{"formula": "cyclo[CCHCHCHCH] adsorbed on Mo/N-terminated β-Mo2N(001)", "xc": "rev-vdW-DF2", "remark": "this method missed its lab check", "formation energy relative to CH4(g) and H2(g) [eV]": 4.13}
{"formula": "interstitial H near the interface of Si3N4 on GaN(1-100)", "case": "1.3 Å into the amorphous Si3N4 from interface 2, bonded to 1 N at charge +1, bonded to 1 Si at charge -1, Fermi level at the VBM of GaN, against H2 molecules", "xc": "HISS", "remark": "one site in one model; the H stays a proton, with its electrons on the stack's own atoms; not checked against measurements", "formation energy of the 0 charge state [eV]": 1.98}
{"formula": "H interstitial near the amorphous HfO2/amorphous SiO2 interface", "case": "0.8 Å into the amorphous HfO2 from interface 1, bonded to 1 O at charge +1, bonded to 2 Hf at charge -1, Fermi level at the VBM of amorphous HfO2, against H2 molecules", "xc": "HSE06", "remark": "one site in one model; the H stays a proton, with its electrons on the stack's own atoms; not checked against measurements", "formation energy of the 0 charge state [eV]": 1.89}
{"formula": "germanium substituting for aluminum near the interface of amorphous Al2O3 on amorphous InGa3Zn2O8", "case": "0.1 Å into the amorphous InGa3Zn2O8 from interface 1, at a site bonded to 5 O, Fermi level at the VBM of amorphous InGa3Zn2O8, against Ge and fcc Al", "xc": "r²SCAN", "remark": "one site in one model; not checked against measurements", "formation energy of the +1 charge state [eV]": 1.96}
{"formula": "SiH2I on Si-terminated Mo3Si(110) with 3.7 preadsorbed PF3 per nm²", "case": "1.35 nm² cell", "xc": "RPBE//rev-vdW-DF2", "remark": "the same calculation in rev-vdW-DF2 missed its lab check on clean surfaces", "ΔE_f (vs. SiH4(g), HI(g), H2(g)) [eV]": -0.51}
{"formula": "CH3O(ads) on O-precovered Mo(110) with an O areal density of 10.7 × 10^14 cm⁻²", "case": "1.12 nm² cell", "xc": "optB88-vdW//rev-vdW-DF2", "remark": "the same calculation in rev-vdW-DF2 missed its lab check on clean surfaces; the layer rearranges into a lower form than its reference; the layer has a lower arrangement that the search missed", "ΔE_f (vs. CH4(g), H2O(g), H2(g)) [eV]": -0.78, "change in adsorption energy relative to the clean surface (positive = weaker binding) [eV]": -0.14}
{"formula": "interstitial H near the pseudomorphic Al0.25Ga0.75As/GaAs(001) interface", "case": "5.7 Å into the GaAs from interface 1, bonded to 1 As + 1 Ga at charge +1, bonded to 1 Ga at charge -1, Fermi level at the VBM of GaAs, against H2 molecules", "xc": "HISS", "remark": "one site in one model; its depth differs with its charge; not checked against measurements", "formation energy of the -1 charge state [eV]": 2.70}
{"formula": "H interstitial near the GeO2–Ge(001) interface", "case": "0.3 Å into the amorphous GeO2 from interface 1, bonded to 1 O at charge +1, bonded to 1 Ge at charge -1, Fermi level at the VBM of Ge, against H2 molecules", "xc": "r²SCAN", "remark": "one site in one model; includes a wider rearrangement of the stack; not checked against measurements", "formation energy of the -1 charge state [eV]": 0.86}
{"formula": "extra hydrogen atom in an interstitial position near the boundary between HfO2/SiO2 and the (001) face of Si0.5Ge0.5 strained to match silicon", "case": "0.6 Å into the amorphous SiO2 from interface 1, the upper (001) face of Si0.5Ge0.5 against SiO2, bonded to 1 Ge + 1 Si at charge +1, bonded to 1 Si at charge -1, Fermi level at the VBM of Si0.5Ge0.5, against H2 molecules", "xc": "HISS", "remark": "one site in one model; its depth differs with its charge; not checked against measurements", "formation energy of the +1 charge state [eV]": 0.79}
{"formula": "CH3O adsorbed on the Al/Ru termination of RuAl(110)", "xc": "rev-vdW-DF2", "remark": "this method missed its lab check", "ΔE_f (vs. CH4(g), H2O(g), H2(g)) [eV]": 0.15}
{"formula": "Ni(CH2CHCH2)Cp adsorbed on Al/Ni-terminated NiAl(110) precovered with 10.7 H per nm²", "case": "0.94 nm² cell", "xc": "optB88-vdW//rev-vdW-DF2", "remark": "the same calculation in rev-vdW-DF2 missed its lab check on clean surfaces", "formation energy w.r.t. Ni(CH2CHCH2)(C5H5)(g) [eV]": -0.67, "change in adsorption energy relative to the clean surface (positive = weaker binding) [eV]": 0.02}
{"formula": "interstitial O near the interface of amorphous Al2O3 on amorphous In3GaZn2O8", "case": "2.2 Å into the amorphous Al2O3 from interface 1, bonded to 1 Al + 1 In + 1 O at charge +2, bonded to 2 Al + 1 In at charge -2, Fermi level at the VBM of amorphous In3GaZn2O8, against O2 molecules", "xc": "HSE06", "remark": "one site in one model; not converged with the cell's size; not checked against measurements", "formation energy of the -1 charge state [eV]": 3.25}
{"formula": "CH2C(C)NCCHN adsorbed on the Co/Si termination of CoSi2(110)", "xc": "r2SCAN+rVV10//rev-vdW-DF2", "remark": "the same calculation in rev-vdW-DF2 missed its lab check", "ΔE_f (vs. CH4(g), NH3(g), H2(g)) [eV]": 8.25}
{"formula": "CH3C adsorbate on Al/Cu-terminated θ-phase CuAl2(101)", "xc": "rev-vdW-DF2", "remark": "this method missed its lab check", "formation energy relative to CH4(g) and H2(g) [eV]": 2.43}
{"formula": "single absorbed water molecule (intact H₂O or 2 OH) in bulk amorphous Ga-Zn oxide, Ga:Zn = 5:1", "case": "at a site beside a void where it rests at charge 0 as a whole molecule, with O bonded to Ga at 1.96 Å, Fermi level at the conduction band minimum, against water vapour", "xc": "HSE06", "remark": "a learned potential made the glass; not checked against measurements, and a related check on crystals missed; without dispersion; one site in one model", "energy required to form the defect in charge state 0 [eV]": -1.10}
{"formula": "amorphous Ga2O3 with one O atom replaced by F", "case": "at an O site originally bonded to Ga at 1.84 Å, Ga at 1.84 Å, Ga at 1.91 Å, Fermi level at the conduction band minimum, against ½F2 and ½O2", "xc": "HISS", "remark": "a learned potential made the glass; not checked against measurements; one site in one model; may include the glass's own relaxation; includes a lasting rearrangement of the glass", "energy required to form the defect in charge state +1 [eV]": 1.18}
{"formula": "substitutional H on an O site in a-In2O3 (150-atom supercells)", "case": "mean over sites, Fermi level at the conduction band minimum, against ½O2 and ½H2", "xc": "HISS", "remark": "a learned potential made the glass; not checked against measurements; some of its traps are shallow in r2SCAN, and may ionise in a larger cell", "energy required to form the defect in charge state -1 [eV]": 5.04}
{"formula": "a P vacancy near the interface of pseudomorphic In0.5Ga0.5P on GaAs(001)", "case": "0.7 Å into the In0.5Ga0.5P from interface 1, at a site bonded to 3 Ga + 1 In, Fermi level at the VBM of GaAs, against black P", "xc": "r²SCAN", "remark": "one site in one model; not checked against measurements", "formation energy of the +3 charge state [eV]": 3.76, "formation energy of the +2 charge state [eV]": 3.39, "formation energy of the +1 charge state [eV]": 2.72, "formation energy of the 0 charge state [eV]": 3.08}
{"formula": "Al(CH3)2BrCl adsorbed on the ZrAl3(110) surface, D0₂₃ structure, Al-terminated", "xc": "rev-vdW-DF2", "remark": "this method missed its lab check", "reaction energy of formation from solid aluminum and the gases HBr, CH4, HCl and H2 [eV]": -2.76}
{"formula": "H_i near the Al2O3/GaAs(001) interface with As termination", "case": "3.5 Å into the amorphous Al2O3 from interface 2, the lower As-terminated (001) face of GaAs against Al2O3, bonded to 1 O at charge +1, bonded to 1 Al at charge -1, Fermi level at the VBM of GaAs, against H2 molecules", "xc": "HISS", "remark": "one site in one model; its depth differs with its charge; not checked against measurements", "formation energy of the -1 charge state [eV]": 1.32}
{"formula": "OOH* on Ru(0001) at an EtCp precoverage of 1.9 nm⁻²", "case": "1.59 nm² cell", "xc": "rev-vdW-DF2", "remark": "this method missed its lab check on clean surfaces; an adsorbed state may be short-lived", "formation energy relative to H2O(g) and H2(g) [eV]": 2.66}
{"formula": "vacant Si site near the interface between a SiO2 overlayer and Si0.75Ge0.25(110) constrained to the in-plane lattice of Si", "case": "2.6 Å into the Si0.75Ge0.25 from interface 2, at a site bonded to 2 Ge + 2 Si, Fermi level at the VBM of Si0.75Ge0.25, against Si", "xc": "HISS", "remark": "one site in one model; includes a wider rearrangement of the stack; not checked against measurements", "formation energy of the 0 charge state [eV]": 3.98}
{"formula": "Ir(C2H4)2Cp adsorbed on Ir(211) precovered with 5.5 H per nm²", "case": "1.82 nm² cell", "xc": "RPBE//rev-vdW-DF2", "remark": "the same calculation in rev-vdW-DF2 missed its lab check on clean surfaces", "formation energy (against Ir(C2H4)2Cp(g)) [eV]": -0.24, "change in adsorption energy relative to the clean surface (positive = weaker binding) [eV]": 2.11}
{"formula": "an N vacancy near the interface of pseudomorphic Al0.5Ga0.5N on GaN(0001)", "case": "0.9 Å into the GaN from interface 2, the N face, (000-1), of GaN against Al0.5Ga0.5N, at a site bonded to 1 Al + 3 Ga, Fermi level at the VBM of GaN, against N2 molecules", "xc": "HISS", "remark": "one site in one model; not checked against measurements", "formation energy of the +3 charge state [eV]": -0.46, "formation energy of the +2 charge state [eV]": 0.58, "formation energy of the +1 charge state [eV]": 1.45, "formation energy of the 0 charge state [eV]": 5.13, "formation energy of the -1 charge state [eV]": 8.99}
{"formula": "V_O near the a-HfO2/1L-WSe2 interface", "case": "5.2 Å into the amorphous HfO2 from interface 1, at a site bonded to 4 Hf, Fermi level at the VBM of monolayer WSe2, against O2 molecules", "xc": "HSE06+D3(BJ)", "remark": "one site in one model; a nearby site is lower; a lower state of another sort isn't counted; a lower structure may be missing; not checked against measurements", "formation energy of the +2 charge state [eV]": 3.72}
{"formula": "Ni(CH2CHCH2)Cp adsorbed on Ni-terminated δ-Ni2Si(100) (axes b < a < c) precovered with 5.7 CH3 per nm²", "case": "1.05 nm² cell", "xc": "optB88-vdW//rev-vdW-DF2", "remark": "the same calculation in rev-vdW-DF2 missed its lab check on clean surfaces", "formation energy w.r.t. Ni(CH2CHCH2)(C5H5)(g) [eV]": -0.87}
{"formula": "oxygen vacancy near the a-Y2O3/a-SiO2 interface", "case": "1.3 Å into the amorphous Y2O3 from interface 1, at a site bonded to 4 Y, Fermi level at the VBM of amorphous Y2O3, against O2 molecules", "xc": "HSE06", "remark": "one site in one model; not checked against measurements", "formation energy of the +1 charge state [eV]": 2.47, "formation energy of the 0 charge state [eV]": 6.66}
{"formula": "near-interfacial H_i defect in the a-Al2O3/single-layer WSe2 heterostructure", "case": "0.4 Å into the monolayer WSe2 from interface 2, bonded to 1 O at charge +1, bonded to 1 Al at charge -1, Fermi level at the VBM of monolayer WSe2, against H2 molecules", "xc": "HISS", "remark": "one site in one model; includes a wider rearrangement of the stack; not converged with the cell's size; its depth differs with its charge; not checked against measurements", "formation energy of the +1 charge state [eV]": -0.81}
{"formula": "CN adsorbed on Al/Co-terminated CoAl(110) precovered with 6.6 AlCl per nm²", "case": "0.91 nm² cell", "xc": "r2SCAN+rVV10//rev-vdW-DF2", "remark": "the same calculation in rev-vdW-DF2 missed its lab check on clean surfaces; an adsorbed state may be short-lived; the slab's lower magnetic state isn't used", "ΔE_f (vs. CH4(g), NH3(g), H2(g)) [eV]": 2.05, "change in adsorption energy relative to the clean surface (positive = weaker binding) [eV]": 0.32}
{"formula": "one absorbed water molecule (undissociated or split into a hydroxyl pair) in an amorphous oxide with cation ratio In:Ga:Zn = 2:1:2", "case": "at a site beside a void where it rests at charge 0 as two hydroxyls, with O bonded to Ga at 1.85 Å, Zn at 1.97 Å, and O bonded to Zn at 2.01 Å, In at 2.13 Å, Fermi level at the conduction band minimum, against water vapour", "xc": "HISS", "remark": "a learned potential made the glass; not checked against measurements, and a related check on crystals missed; without dispersion; one site in one model", "energy required to form the defect in charge state 0 [eV]": -0.91}
{"formula": "atomic O adsorbed on Ru/Si-terminated CsCl-type RuSi(110) precovered with 12.3 O per nm²", "case": "0.97 nm² cell", "xc": "r2SCAN+rVV10//rev-vdW-DF2", "remark": "the same calculation in rev-vdW-DF2 missed its lab check on clean surfaces; the surface itself rearranges; the layer rearranges into a higher form than its reference, and a lower one may exist; the layer has a lower arrangement that the search missed; the search may have missed a lower arrangement of the layer; may include a further rebuilding of the surface", "formation energy relative to H2O(g) and H2(g) [eV]": -0.73, "change in adsorption energy relative to the clean surface (positive = weaker binding) [eV]": -0.42}
{"formula": "Si at the Ga site near the Si3N4-on-Al0.25Ga0.75N polar-face interfaces", "case": "5.8 Å into the Al0.25Ga0.75N from interface 1, the metal face, (0001), of Al0.25Ga0.75N against Si3N4, at a site bonded to 4 N, Fermi level at the VBM of Al0.25Ga0.75N, against Si and α-Ga", "xc": "HISS", "remark": "one site in one model; a hybrid's energy for a metal is a doubtful reference; not checked against measurements", "formation energy of the +1 charge state [eV]": -3.85}